Formula  Space group  Method  Result
tetragonal YNiPb<sub>3</sub>  I4/mmm  DFT-r2SCAN  theoretical band gap 0.0 eV
triclinic TaNbO<sub>5</sub> (110)  P-1  r2SCAN+rVV10  specific surface energy 1.1 J/m^2